First-principles data

crystal & case & method & remark & change in work of separation per unit area, solute on the Si$_3$N$_4$ fracture surface [J m⁻²] \\
\hline
Au at the Cu(111)/β-Si$_3$N$_4$(0001) coincidence interface & one solute atom per 0.50 nm², matched at 9:1 surface cells, rotated by 0°, Si3N4 strained by -0.3% and -0.3% & r²SCAN & this method missed its lab check; an idealized interface, with no sites tried inside the Si3N4; the fracture surfaces are metastable; may not be fully relaxed; the conductor would break within itself first; includes a transfer of charge that parted faces wouldn't have & 0.29 \\